DFT results

[HSE] B2NP in Pmn2_1, No. 31: E_f = -0.4 eV per atom
[r²SCAN] AlNiRu2 in Fm-3m, No. 225, -0.5% biaxial strain in the (001) plane: density ρ = 9.423 g cm⁻³, avg. NN distance r_NN = 2.544 Å, d_min(Ni–first shell) = 2.544 Å, longest Ni–neighbour distance in the first coordination sphere = 2.544 Å, perpendicular strain ε_⊥ along the (001) normal = 0.661 %